Task: estimate the r2SCAN result for Pd3B in #12.
Answer: E_f -0.24 eV atom⁻¹

Task: estimate the r2SCAN result for the (310) face of A15 Nb3Bi.
Answer: work function φ 3.84 eV